Calculated properties

Calculations on the complex formed by indium replacing gallium and iron replacing gallium in Ga1 N1 (charge 0, spin 5/2, about Cs symmetry, nucleus: Fe with 4 N at 1.95 to 1.98 Å, part of the defect and with the most spin) with HSE06 (remark: transition-metal guests' couplings missed their lab check; the orbital term is left out, and may be large) yield a ⁵⁷Fe isotropic HFC constant of -15.4 MHz and an anisotropic ⁵⁷Fe hyperfine coupling constant b (A∥ = a + 2b) of -0.09 MHz.